formula & symmetry & system & theory & result \\
\hline
Fe7B3 & P63mc & P substituting for B, 1 in 12 & DFT (PBEsol) & electronic density of states near the Fermi level (within about 0.4 eV) 0.864 states/eV per atom; spin polarisation of the electronic states near the Fermi level -14.55 %; cell spin magnetic moment 48.03 μB; highest spin moment of any atom 1.937 μB \\
AlB2-type scandium diboride & P6/mmm, hexagonal & gallium at the scandium position (GaSc), 12.5% Ga doping & hybrid DFT (HSE06) & electronic density of states near the Fermi level (within about 0.4 eV) 0.227 states/eV per atom \\